Simulation summary

a mean-field microkinetic model on RPBE//rev-vdW-DF2 (worse than guessing on published processes) run on thermal ALD of Rh on Rh(100) from Rh(acac)(CO)2, then Al(CH3)3, doses: 10 Pa for 2 s then 100 Pa for 10 s, with 5 s purges, acac: acetylacetonate (remark: this model missed its lab check; the model has no sink for the precursor's carbon, so any that stays limits growth; saturation is unsure, as dense layers rebuild the surface; no growth of Rh, with solid C favoured; that may be false, as this functional puts deposition too far uphill) finished: net Rh growth per cycle (100 °C) = 0.00 atoms/nm², net Rh growth per cycle (200 °C) = 0.00 atoms/nm², net Rh growth per cycle (300 °C) = 0.00 atoms/nm², net Rh growth per cycle (400 °C) = 0.00 atoms/nm²